formula & system & method & remark & surface stress σ$_{s}$ parallel to the 5.20 Å side of the cell (+ tensile, − compressive) [N/m] & surface stress component perpendicular to the 5.20 Å axis (positive in tension) [N/m] & magnitude of the surface shear stress along the 5.20 Å cell edge [N/m] \\
\hline
slab model of the tetragonal ZrO$_{2}$ (100) surface (P42/nmc, free-standing, 8 cation layers) & indexed on a 3.6 × 3.6 × 5.2 Å cell, with 3 × (O added as a peroxide) on each face per 37 Å² cell & r2SCAN+rVV10 & not checked against measurements; it may have no barrier to the lower form; only metastable & -0.63 & 2.58 & 0.88 \\
unsupported 6-cation-layer HfO$_{2}$ (100) slab cleaved from the centrosymmetric orthorhombic Pbcn phase & indexed on a 4.9 × 5.7 × 5.2 Å cell, with 1 × (O replaced by 2 F) on each face per 30 Å² cell & r2SCAN+rVV10 & not checked against measurements & -1.15 & -0.23 & 0.00 \\
wurtzite ZnO (11$\bar{2}$0) slab model (space group P63mc, 10 cation layers, no substrate) & with 1 × (3 O replaced by 2 N) on each face per 29 Å² cell & r2SCAN+rVV10 & not checked against measurements & -2.65 & -1.53 & 0.52 \\